Simulation summary

Within DFT (r2SCAN), a self-trapped electron in PdSeO4 (space group C2/c) is found to have a trapping energy of 0.44 eV, an E_c − E_t of 1.11 eV, a lattice deformation energy of 0.67 eV and a hopping activation energy E_a of 0.21 eV. the GaPdYb (001) surface (space group Pnma) (Yb-terminated, with Pd beneath) was studied in DFT (r2SCAN), where its outward displacement of the outermost Yb atoms relative to the slab centre equals -0.06 Å. A V_La center in TiLa2O5 (space group Pnma) (site 4c at 0.14 0.25 0.56, in the growth that favours it most) was studied in r²SCAN with HSE06 band edges (remark: further charges may be stable), where its energy of defect formation with the Fermi level at the gap centre equals 1.68 eV. A disordered solid solution of TaFeB (space group I4/mcm) was studied in DFT (r2SCAN), where its mean absolute spin magnetic moment within Ta atomic spheres equals 0.06 μ_B and its mean absolute spin magnetic moment within Fe atomic spheres equals 2.38 μ_B. the alpha-SrSi2 (100) surface (Si-terminated, with Sr beneath) was studied in DFT (r2SCAN), where its outward displacement of the outermost Si atoms relative to the slab centre equals -0.10 Å. The (011) surface of ScVPt2Sn2 (space group Pmn21) (ending in Pt0.5Sn (out of ScPtSn) over VPtSn, from the bulk band edges) was studied in hybrid DFT (HSE06), where its E_vac − E_VBM equals 4.3 eV. A disordered solid solution of Nb0.25Ta1.75O5 (space group C2/c) was studied in hybrid DFT (HSE06), where its calculated band gap equals 4.5 eV. Within r²SCAN with HSE06 band edges, Cu3PSe4 (space group Pmn21) is found to have a p-type Fermi-level pinning energy relative to the valence band maximum of -1.02 eV and an n-type doping limit (E_CBM − E_F) of 0.64 eV. the tetragonal CuMnAs (111) surface (As-terminated, with Mn beneath) was studied in DFT (r2SCAN), where its E_vac − E_F equals 4.4 eV. Within r²SCAN+rVV10, the (110) surface of Ge2SeS (space group Pmc21) (ending in SeS over Ge) is found to have a position of filled surface states above the valence band edge of 0.18 eV and a tensile surface stress τ averaged over in-plane directions of 0.1 N/m. A V_S center in Cd2MgS3 (space group Imm2) (site 4d at 0 0.16 0.24) was studied in DD-RSH-CAM, where its transition level ε(2+/0) measured from the VBM equals 2.10 eV and its transition level ε(2+/0) measured down from the CBM equals 1.41 eV. Within DFT (r2SCAN), the SnZr3O8 (211) surface (space group P-43m) (terminated by half a plane of O, with O, ZrSnO (out of ZrSnO2) and 2 Zr beneath, from the bulk band edges) is found to have an E_vac − E_VBM of 8.0 eV.